Simulation summary

According to r2SCAN+rVV10, a C atom (bonded to 3 C and N; C-C 1.52 to 1.53 Å, C-N 1.53 Å) of intact adsorbed SiH2(NHtBu)2 on bare NiSi(010), in the setting Pnma, whose b is the shortest axis (coverage 0.44 per nm²) (remark: the thin slab distorts; the surface is metastable, as it has a lower form) has a perpendicular height above the outermost heavy atom of the adsorbate-free substrate of 3.0 Å.
At the r2SCAN+rVV10 level, an F atom (bonded to C, and to Hf of the surface; F-C 1.48 Å, F-surface Hf 2.35 Å) of intact adsorbed hexafluorobutadiene on clean m-HfO2(001) (adsorbed at an areal density of 0.95/nm²) (remark: the surface is metastable, as it has a lower form; at best metastable, as a reacted form is lower; a bond of the surface opens) shows a perpendicular height above the outermost heavy atom of the adsorbate-free substrate of 0.8 Å.